1. BaTa₄O₆ in P4/mmm: r2SCAN meta-GGA ρλ along the worst axis 31.1 ×10⁻¹⁶ Ω m²
2. ordered PdIn₀.₅Al₀.₅ in P2₁: r2SCAN meta-GGA ρλ along the worst axis 16.7 ×10⁻¹⁶ Ω m²
3. Mn3Co4Al in I4/mmm: r2SCAN meta-GGA ρλ along the worst axis 30.7 ×10⁻¹⁶ Ω m², spin polarization of the current 98 %
4. Y₄MgRu₂Ag in R-3m: r2SCAN meta-GGA ρλ along the worst axis 15.0 ×10⁻¹⁶ Ω m²
5. VS₂ (vanadium disulfide) in R-3m: r2SCAN+rVV10 ρλ along the worst axis 863 ×10⁻¹⁶ Ω m², spin polarization of the current -21 %
6. TiPd₅Zn₄ in P4/mmm: r2SCAN meta-GGA ρλ along the worst axis 15.5 ×10⁻¹⁶ Ω m²
7. Zr6MoRu5 in Cmmm: r2SCAN meta-GGA ρλ along the worst axis 15.3 ×10⁻¹⁶ Ω m²
8. DyMn₂Ge₂ in I4/mmm: r2SCAN meta-GGA ρλ along the worst axis 37.8 ×10⁻¹⁶ Ω m²
9. V₆WAl₂ in P-31m: r2SCAN meta-GGA ρλ along the worst axis 18.0 ×10⁻¹⁶ Ω m²
10. AgAu₂GaTe₄ in I-42m: r2SCAN+rVV10 ρλ along the worst axis 26.7 ×10⁻¹⁶ Ω m²
11. Sr₃In₅ in Cmcm: r2SCAN meta-GGA ρλ along the worst axis 80.1 ×10⁻¹⁶ Ω m²
12. CoPt₂ in Cm: r2SCAN meta-GGA ρλ along the worst axis 18.0 ×10⁻¹⁶ Ω m², spin polarization of the current 45 %
13. W3GaAl3Ge2 in C2: r2SCAN meta-GGA ρλ along the worst axis 43.1 ×10⁻¹⁶ Ω m²
14. Sc₃IrAg in Cmcm: r2SCAN meta-GGA ρλ along the worst axis 34.0 ×10⁻¹⁶ Ω m², spin polarization of the current -7 %
15. Y₂Pd₄Zn₃ in Cmce: r2SCAN meta-GGA ρλ along the worst axis 36.8 ×10⁻¹⁶ Ω m²
16. Ba₃(CN₂)₂ in Immm: r2SCAN meta-GGA ρλ along the worst axis 190 ×10⁻¹⁶ Ω m²
17. Ba8PtAgAu2 in P2/m: r2SCAN meta-GGA ρλ along the worst axis 55.4 ×10⁻¹⁶ Ω m²
18. Y₆MgAl₅ in Cmmm: r2SCAN meta-GGA ρλ along the worst axis 34.5 ×10⁻¹⁶ Ω m²
19. Mn₂Ni₉Ga in P4/mmm: r2SCAN meta-GGA ρλ along the worst axis 12.1 ×10⁻¹⁶ Ω m², spin polarization of the current 59 %
20. BaYbCdP₂ in Cmc2₁: r2SCAN+rVV10 ρλ along the worst axis 841 ×10⁻¹⁶ Ω m²
21. ZrTa₂Nb₃ in P4/mmm: r2SCAN meta-GGA ρλ along the worst axis 9.63 ×10⁻¹⁶ Ω m²
22. ZrTa₃Fe₈ in R3m: r2SCAN meta-GGA ρλ along the worst axis 17.5 ×10⁻¹⁶ Ω m², spin polarization of the current -10 %
23. La₂NiPd₄Ga₃ in P-4m2: r2SCAN meta-GGA ρλ along the worst axis 27.2 ×10⁻¹⁶ Ω m²
24. Cu₅SnP in P4/mmm: r2SCAN meta-GGA ρλ along the worst axis 15.0 ×10⁻¹⁶ Ω m²